DFT results

Calculations on In2TeN [R-3m, no. 166] with LAK yield a density of states within about 0.2 eV of the Fermi level of 0.300 states/eV per atom and a mean Fermi velocity of 8.449 10⁵ m/s.